{"formula": "CuWO3F2", "sg": "P2_1/m", "case": "(10-1) slab, terminated by 2 F, with W beneath", "xc": "r2SCAN", "occupied surface-state energy relative to the VBM [eV]": 0.15, "E_CBM − E_SS (lowest unoccupied surface state) [eV]": 0.63, "average surface stress (f_xx + f_yy)/2 (positive in tension) [N/m]": 0.8}